Computed values

Calculations on TiS (P-6m2) with r2SCAN (remark: without LO-TO splitting) yield a maximum zone-center phonon frequency (no LO-TO splitting) of 377 1/cm.
Calculations on C₂H₃Cl₃GaN (Pnma, #62) with r2SCAN+rVV10 (remark: has imaginary modes; without LO-TO splitting) yield a maximum zone-center phonon frequency (no LO-TO splitting) of 3116 1/cm.
Calculations on the potassium niobium chloride K₂NbCl₆ (P4/mnc, #128) with r2SCAN+rVV10 (remark: without LO-TO splitting) yield a maximum zone-center phonon frequency (no LO-TO splitting) of 340 1/cm.
With r2SCAN+rVV10, we obtain for the strontium silver bismuth selenide SrAgBiSe₃ (P2₁/m, #11) (remark: without LO-TO splitting) a maximum zone-center phonon frequency (no LO-TO splitting) of 166 1/cm.
Calculations on KY2CuS4 (Cmcm) with r2SCAN (remark: without LO-TO splitting) yield a maximum zone-center phonon frequency (no LO-TO splitting) of 338 1/cm.
With r2SCAN, we obtain for KZnBr₃·2H₂O (P2₁/c, #14) (remark: without LO-TO splitting) a maximum zone-center phonon frequency (no LO-TO splitting) of 3740 1/cm.
With r2SCAN+U+rVV10, we obtain for Al2TiBr8 (Pnnm) (remark: without LO-TO splitting) a maximum zone-center phonon frequency (no LO-TO splitting) of 460 1/cm.
Calculations on the calcium indium molybdenum fluoride CaInMoF₆ (P-31c, #163) with r2SCAN+U (remark: without LO-TO splitting) yield a maximum zone-center phonon frequency (no LO-TO splitting) of 493 1/cm.
With r2SCAN+U, we obtain for the chromium oxide Cr₅O₁₂ (Pbcn, #60) (remark: without LO-TO splitting) a maximum zone-center phonon frequency (no LO-TO splitting) of 1102 1/cm.
With r2SCAN, we obtain for MgGaSb (Pnma) (remark: without LO-TO splitting) a maximum zone-center phonon frequency (no LO-TO splitting) of 216 1/cm.
Calculations on alpha-MnAs (P63/mmc) with r2SCAN (remark: without LO-TO splitting) yield a maximum zone-center phonon frequency (no LO-TO splitting) of 269 1/cm.
With r2SCAN, we obtain for BaZnOS (Cmcm) (remark: without LO-TO splitting) a maximum zone-center phonon frequency (no LO-TO splitting) of 608 1/cm.